In7SiCAs7S32 (P1) was studied in r2SCAN+rVV10, where its compression modulus equals 25 GPa. Within r2SCAN+rVV10, orthorhombic Rh5Zn2In5(121) surface (Pmn2_1) (remark: perhaps lowered by a distortion) is found to have an E_surf of 1.4 J/m^2.